compound & space group & theory & result \\
\hline
F6 Mg1 Mn1 Zn1 & No. 163 & r2SCAN+U & nearest neighbours (Mg–F) 1.98 Å; nearest neighbours (Zn–F) 2.03 Å; nearest neighbours (Mn–F) 2.15 Å \\
Ga2 Ir1 Rh1 & No. 123 & r2SCAN meta-GGA & nearest neighbours (Rh–Ga) 2.60 Å; nearest neighbours (Ir–Ga) 2.62 Å \\
Ir2 Si2 U1 & No. 129 & r2SCAN meta-GGA & nearest neighbours (Ir–Si) 2.36 Å; nearest neighbours (U–Ir) 3.14 Å \\
C$_{3}$H$_{11}$Br$_{3}$InNSi & No. 14 & r2SCAN+rVV10 & nearest neighbours (N–H) 1.03 Å; nearest neighbours (H–C) 1.09 Å; nearest neighbours (N–Si) 1.83 Å; nearest neighbours (N–In) 2.19 Å; nearest neighbours (In–Br) 2.50 Å \\